Calculated properties

compound, space group, case, theory, remark, result
•N≡Ga3 center near the interface of SiO2 on GaN(1-100), -, "0.8 Å into the GaN from interface 1, total charge 0, reaction: N• + H2 → N-H + H", r²SCAN + harmonic transition-state theory, one path at one site in one model; the products have a lower arrangement; only H's modes are counted; no tunnelling; not checked against measurements, k_H/k_D for the reverse reaction at 125 °C 2.0; k_H/k_D for the reverse reaction at 400 °C 1.7
gaseous AlH3(OH2), -, name: aquatrihydridoaluminium, ωB97X-D3(BJ), -, shortest distance from the central aluminum atom to a ligand hydrogen atom 1.589 Å; longest Al–H distance from the central atom to a ligand 1.600 Å; Al–O interatomic distance 2.037 Å; angle between two Al–H bonds 118 degrees; smallest ∠(H–Al–O) 96 degrees; maximum H-Al-O angle 103 degrees
a parallel bilayer of GaS on H-MoTe2 in AbA CaaC stacking, -, "sites lettered from the bottom, anions in capitals, strained to a common lattice", r²SCAN+rVV10, not checked against measurements, energy relative to AbA BccB stacking 9.85 meV per unit cell; interlayer gap Δz between the interfacial atomic planes 3.446 Å; electrostatic potential difference (vacuum above minus vacuum below) 58.3 mV; rigid-layer shear (C) mode frequency 13.2 cm^-1; rigid-layer LBM frequency 26.3 cm^-1; areal density of electrons transferred from the bottom to the top layer -1.10 ×10¹² cm⁻²
alpha-Al2O3, R-3c, "vacancy of Al next to a vacancy of O, in its lowest form at each charge", HSEsol, the supercell may bias an open shell's anisotropy; not checked against measurements, "biaxial strain coefficient of the formation energy, (001) plane, tensile strain positive, charge state q = 0 -72 meV/%; dE_f/dε for uniaxial stress ∥ [100] (ε > 0 in tension, q = 0, min. over orientations) -74 meV/%; strain derivative of the defect formation energy for uniaxial stress along [100] (tensile strain positive), charge state 0, maximum over defect orientations 18 meV/%"
amorphous phase of In-Ga-Zn-O with 3:1:2 cation stoichiometry, -, "In atom (bonded to 6 O; 2.62 Å from the defect) at interstitial H (charge +1; as a hydroxyl; nearest metals Zn at 2.3 Å, Zn at 2.4 Å, In at 2.6 Å, In at 2.6 Å and In at 2.8 Å)", r²SCAN, "such values missed their lab check, which had only other elements; a learned potential made the glass", ¹¹⁵In NMR quadrupolar coupling parameter C_Q 238 MHz; asymmetry η_Q of the quadrupole coupling tensor 0.35
"SiO2(101) (α-cristobalite, single SiOH: 4.9 nm⁻²)", -, "surface O atom (bonded to Si, and to Si of the adsorbate; 0.1 Å above the adsorbate-free surface's top heavy atom) beside the adsorbed product of the step O-SiH2(NEt2)* + H → O-SiH2* + HNEt2 (earlier: SiH2(NEt2)2 binds at O-H and loses NEt2 as HNEt2), 0.61 nm⁻² coverage", r²SCAN on r²SCAN+rVV10 geometries, the product may have lower forms, "Bader effective charge of oxygen in the ground state -1.63 e; Bader charge on core-ionised O, counting the hole's positive charge -0.92 e"
As dangling bond (back-bonded to two Ga) near the Al2O3/As-terminated GaAs(001) interface, -, "top interface Al2O3/GaAs(001) with As termination, no. 1, 0.7 Å on the GaAs side", TASK, one site in one model; the same calculation in HSE06 failed its lab check on Si and SiC, thermodynamic charge transition level ε(+1/-1) referenced to the GaAs valence band maximum 0.65 eV
gas-phase reaction BCl2(NHMe) → BHCl2 + HN=CH2, -, -, ωB97M-V//PBE0-D3(BJ), not checked against measurements, 298 K reaction enthalpy 243.3 kJ/mol; reaction Gibbs free energy at 298 K and 1 bar 195 kJ/mol; reaction Gibbs free energy at 500 K and 1 bar 163 kJ/mol; reaction Gibbs free energy at 700 K and 1 bar 131 kJ/mol